{"formula": "manganese(II) bromide", "sg": "P-3m1", "xc": "DFT-r2SCAN", "total magnetic moment per atom [μB per atom]": 0.00}
{"formula": "K2B11C", "sg": "I4mm", "xc": "DFT-r2SCAN", "total magnetic moment per atom [μB per atom]": 0.00}
{"formula": "LiBa2Ag3S4", "sg": "P-4m2", "xc": "r2SCAN+rVV10", "total magnetic moment per atom [μB per atom]": 0.00}
{"formula": "Ca3AgAu2P3", "sg": "P63/mmc", "xc": "DFT-r2SCAN", "total magnetic moment per atom [μB per atom]": 0.00}
{"formula": "Cs2KYBr6", "sg": "P4_2/m", "xc": "r2SCAN+rVV10", "total magnetic moment per atom [μB per atom]": 0.00}
{"formula": "Na5CoO4F2", "sg": "C2/c", "xc": "DFT-r2SCAN", "total magnetic moment per atom [μB per atom]": 0.00}
{"formula": "lead selenide", "sg": "Cmcm", "xc": "r2SCAN+rVV10", "total magnetic moment per atom [μB per atom]": 0.00}
{"formula": "Rb2Cd(SeO3)2", "sg": "R-3m", "xc": "DFT-HSE06", "total magnetic moment per atom [μB per atom]": 0.00}
{"formula": "Sc2FeIr5B2", "sg": "P4/mbm", "xc": "DFT-r2SCAN", "total magnetic moment per atom [μB per atom]": 0.46}
{"formula": "Bi2AcO4Br", "sg": "P4/mmm", "xc": "r2SCAN+rVV10", "total magnetic moment per atom [μB per atom]": 0.00}
{"formula": "KBiHfS4", "sg": "P2_1/m", "xc": "r2SCAN+rVV10", "total magnetic moment per atom [μB per atom]": 0.00}
{"formula": "Li7Cd4Al2P7", "sg": "P1", "xc": "DFT-r2SCAN", "total magnetic moment per atom [μB per atom]": 0.00}
{"formula": "α-MoO3", "sg": "Pnma", "xc": "r2SCAN+U", "total magnetic moment per atom [μB per atom]": 0.00}
{"formula": "VCl2·2H2O", "sg": "P2_1", "xc": "r2SCAN+rVV10", "total magnetic moment per atom [μB per atom]": 0.00}
{"formula": "xenotime YPO4", "sg": "I41/amd", "xc": "DFT (LDA)", "total magnetic moment per atom [μB per atom]": 0.00}
{"formula": "CsS3", "sg": "P-1", "xc": "r2SCAN+rVV10", "total magnetic moment per atom [μB per atom]": 0.00}
{"formula": "lanthanum magnesium titanate", "sg": "R-3", "xc": "DFT-r2SCAN", "total magnetic moment per atom [μB per atom]": 0.00}
{"formula": "Gd2Th3C", "sg": "R-3m", "xc": "DFT-r2SCAN", "total magnetic moment per atom [μB per atom]": 0.00}
{"formula": "ScMnCoNi3", "sg": "R3m", "xc": "DFT-r2SCAN", "total magnetic moment per atom [μB per atom]": 1.16}
{"formula": "NaCr2O4", "sg": "P21/m", "xc": "r2SCAN+rVV10", "remark": "the magnetic order is undecided", "total magnetic moment per atom [μB per atom]": 0.71}
{"formula": "RbTaS3", "sg": "Pnma", "xc": "r2SCAN+rVV10", "total magnetic moment per atom [μB per atom]": 0.00}
{"formula": "CsPtHg3", "sg": "Pm-3m", "xc": "r2SCAN+rVV10", "total magnetic moment per atom [μB per atom]": 0.00}
{"formula": "magnesium hexafluorozirconate", "sg": "Imm2", "xc": "DFT-r2SCAN", "total magnetic moment per atom [μB per atom]": 0.00}
{"formula": "Ni2MnTeO6", "sg": "R3", "xc": "r2SCAN+U", "total magnetic moment per atom [μB per atom]": 0.00}